- OH-terminated m-HfO2(-111) (terminal OH: 2.3 nm⁻², bridging OH: 2.3 nm⁻²), C atom (bonded to O and Co; one of 6 alike) of intact adsorbed dicobalt hexacarbonyl tert-butylacetylene, coverage 0.76 per nm²: HSE06 ΔSCF on r2SCAN+rVV10 geometries (remark: not checked against measurements; less sure, as electrons probably drifted into a level that the hole pulls down) core-level C 1s binding-energy shift (relative to C bonded to O and Co in gaseous CCTBA, a mean over 6 such atoms) -0.04 eV